Calculated properties

hexagonal KNbTe₂ in P6₃/mmc, no. 194
functional: BEEF-vdW
calculated band gap: 0.63 eV

orthorhombic Ca₂GeO₄ in Fddd, no. 70
functional: r2SCAN meta-GGA
formation energy: -2.78 eV per atom

tetragonal WTiSi₄ in P4/nmm, no. 129
functional: r2SCAN meta-GGA
resistivity from phonons at 300 K (in the basal plane): 25.91 μΩ cm
resistivity from phonons at 300 K (along c): 76.89 μΩ cm
electron-phonon coupling constant λ: 0.714
electrons' mean free path at 300 K: 10.60 nm

cubic NiSn₂ in Fm3̄m, no. 225
functional: rSCAN
density of states within about 0.2 eV of the Fermi level: 0.375 states/eV per atom
mean Fermi velocity: 8.715 10⁵ m/s